With DFT-HSE06, we obtain for Hg2SnSe4 in I-4 a computed Eg^dir of 0.88 eV.